crystal & space group & theory & result \\
\hline
Li15Ge4 & I-43d & r²SCAN & mean Bader atomic volume of lithium 4.0 Å3; mean Bader atomic volume of germanium 60.9 Å3 \\
CsLuP$_2$Se$_7$ & C2, no. 5 & r2SCAN+rVV10 & mean Bader atomic volume of cesium 39.4 Å3; mean Bader atomic volume of lutetium 14.8 Å3; mean Bader atomic volume of phosphorus 14.9 Å3; mean Bader atomic volume of selenium 34.9 Å3 \\
V5WSi2 & P-4m2 & r²SCAN & mean Bader atomic volume of vanadium 10.8 Å3; mean Bader atomic volume of tungsten 17.7 Å3; mean Bader atomic volume of silicon 16.6 Å3 \\
ScZr$_3$Sn & P$\bar{1}$, no. 2 & r²SCAN & mean Bader atomic volume of scandium 14.2 Å3; mean Bader atomic volume of zirconium 23.0 Å3; mean Bader atomic volume of tin 31.4 Å3 \\
Sc$_4$PdGe$_3$ & Pmm2, no. 25 & r²SCAN & mean Bader atomic volume of scandium 11.8 Å3; mean Bader atomic volume of palladium 27.4 Å3; mean Bader atomic volume of germanium 26.3 Å3 \\
Rb2Mg3Cl8 & C2/m & r2SCAN+rVV10 & mean Bader atomic volume of rubidium 27.7 Å3; mean Bader atomic volume of magnesium 5.5 Å3; mean Bader atomic volume of chlorine 32.8 Å3 \\
NiPdUO6 & P42nm & r2SCAN+U & mean Bader atomic volume of nickel 8.7 Å3; mean Bader atomic volume of palladium 11.1 Å3; mean Bader atomic volume of uranium 14.1 Å3; mean Bader atomic volume of oxygen 12.0 Å3 \\
Cr$_2$CoP$_3$ & Pm, no. 6 & r²SCAN & mean Bader atomic volume of chromium 9.3 Å3; mean Bader atomic volume of cobalt 9.9 Å3; mean Bader atomic volume of phosphorus 15.2 Å3 \\
Dy$_4$CoCd & F$\bar{4}$3m, no. 216 & r²SCAN & mean Bader atomic volume of dysprosium 22.6 Å3; mean Bader atomic volume of cobalt 26.4 Å3; mean Bader atomic volume of cadmium 30.7 Å3 \\
Na$_4$OsN$_3$ & Cc, no. 9 & r²SCAN & mean Bader atomic volume of sodium 9.5 Å3; mean Bader atomic volume of osmium 25.9 Å3; mean Bader atomic volume of nitrogen 21.5 Å3 \\
ScCrO$_4$ & C222$_1$, no. 20 & r2SCAN+U & mean Bader atomic volume of scandium 8.6 Å3; mean Bader atomic volume of chromium 7.7 Å3; mean Bader atomic volume of oxygen 15.0 Å3 \\
Ca2Ag3Zn4In & P-4m2 & r²SCAN & mean Bader atomic volume of calcium 15.1 Å3; mean Bader atomic volume of silver 25.2 Å3; mean Bader atomic volume of zinc 19.3 Å3; mean Bader atomic volume of indium 24.1 Å3 \\